| crystal | symmetry | system | theory | calculated E_gap [eV] | measured |
|---|---|---|---|---|---|
| strontium titanium oxide | P4mm | - | GW (G₀W₀@PBEsol) | 3.46 | SrTiO3 (perovskite): band gap = 3.2 eV (indirect, approximate) |
| CoAg2Cu intermetallic | Pmm2 | +3% biaxial strain in the (001) plane | GGA-PBE | 0.00 | - |